First-principles data

## amorphous SiO2 with 4.1 OH per nm², etch step (*O)2SiF2 + HF(g) → (*O)SiF3 + *OH (HF breaking the Si-O back bond), at a site where one Si atom starts bonded to F at 1.58, F at 1.58, O at 1.59, O at 1.61 Å, 1.45 nm² cell
RPBE//r2SCAN+rVV10 results
remark: r2SCAN+rVV10 missed its lab check on barriers; one patch of a glass that a learned potential made; one site of one small amorphous model; the surface is metastable, as it has a lower form
activation barrier (from the adsorbed state): 1.17 eV